First-principles data

formula & symmetry & method & net magnetic moment [μB/atom] \\
\hline
Cd$_4$N$_2$Te & R3 & r²SCAN & 0.00 \\
Li3PtSi & P63/mmc & r²SCAN & 0.00 \\
Ti$_3$O$_4$F$_2$ & P4/mmm & GGA-PBEsol & 0.00 \\
ThSbTe & Immm & r2SCAN+rVV10 & 0.00 \\
Sr2ScAsO6 & P-3m1 & r²SCAN & 0.00 \\
MgLi$_9$B$_9$ & P$\bar{6}$m2 & r²SCAN & 0.00 \\
Pb$_4$SeBr$_6$ & Cm & r2SCAN+rVV10 & 0.00 \\
Li$_2$WO$_4$·H$_2$O & P2$_1$ & GGA-PBEsol & 0.00 \\
Mg$_2$RbSb$_2$H & P3m1 & GGA-PBE & 0.00 \\
CaMg2P2 & P-3m1 & r2SCAN+rVV10 & 0.00 \\
Rb2UO2Cl4 & C2/m & r²SCAN & 0.00 \\
Au$_3$Ca$_2$ & I4/mmm & r²SCAN & 0.00 \\
CsPd4P3 & P4/mmm & r²SCAN & 0.00 \\
SnCsAs$_3$O$_6$ & R3 & r²SCAN & 0.00 \\
dicalcium nitride & Fd$\bar{3}$m & r²SCAN & 0.00 \\
OsAsP & Pmn2$_1$ & r²SCAN & 0.00 \\
NaBaSe & P4/nmm & r²SCAN & 0.00 \\
Ga$_2$AuMg$_6$ & P$\bar{6}$ & r²SCAN & 0.00 \\
spinel ZnGa2O4 & Fd-3m & r²SCAN & 0.00 \\
AuAgBr$_4$ & I4/mcm & r2SCAN+rVV10 & 0.00 \\
CuLi$_2$As & F$\bar{4}$3m & r2SCAN+rVV10 & 0.00 \\
InTeCl & C2/m & optB86b-vdW & 0.00 \\
CaCuH3 & Pm-3m & GGA-PBE & 0.00 \\
Tl$_2$Th & Imma & r²SCAN & 0.00 \\